compound; symmetry; functional; magnetic moment per atom [μB/atom]
K2LiSi4As5Te2; Cmc2_1; r2SCAN meta-GGA; 0.00